According to HSE06, the (010) surface of SrCa2Te3 [Immm] (6.4 Å film) has an electron affinity of 2.43 eV.
At the optB88-vdW level, the (101) facet of La5PtZn4 intermetallic [P4/mmm] (14.5-Å-thick slab) (remark: doubtful: it includes the strain energy of another functional's geometry) shows a surface energy of 1.09 J/m².
According to PBEsol, Ni substituting for Ge in Bi2Ge3O9 [P63/m] (1 in 6) has a substitution energy of 4.90 eV.
According to PBEsol, the (001) surface of Sr2NbN3 [C2/c] (18.7 Å film) has an ionization energy of 4.09 eV.